First-principles data

r2SCAN run on Σ57 (445)[1-10] symmetric tilt grain boundary in fcc Cu (remark: not checked against measurements; a lower structure may exist; the cut leaves faces that lie above the crystal's plain ones; may depend on the cell's size) finished: work of separation (W_sep) = 2.94 J/m²